Task: estimate the HSE12s result for ordered Sn$_{0.3}$Si$_{0.7}$ in I$\bar{4}$m2 (-1.5% (001) biaxial strain, out-of-plane dimension fixed).
Answer: computed band gap 0.00 eV

Task: estimate the r2SCAN+rVV10 result for ordered CdBeS$_{1.5}$Se$_{0.5}$ in R3m.
Answer: computed band gap 2.05 eV

Task: estimate the DFT-HSE06 result for HgCu$_2$SiSeS$_2$Te in Cm (-1.5% [100] uniaxial strain).
Answer: computed band gap 1.20 eV

Task: estimate the DFT-r2SCAN result for B5N3PAs in Imm2 (+2.25% shear strain between [001] and [100]).
Answer: computed band gap 0.72 eV

Q: What does DFT-r2SCAN give for Li2BrClF8 in P-4?
A: The computed band gap is 3.76 eV.

Q: What does rev-vdW-DF2 give for ZnCd$_2$Mg$_3$Te$_6$ in P$\bar{4}$m2?
A: The computed band gap is 1.36 eV.

Task: estimate the revTPSS result for AuRbKBr$_3$Cl in Pm.
Answer: computed band gap 0.00 eV

Q: What does GAM give for TlNaCs$_2$F$_6$ in Fm$\bar{3}$m?
A: The computed band gap is 3.77 eV.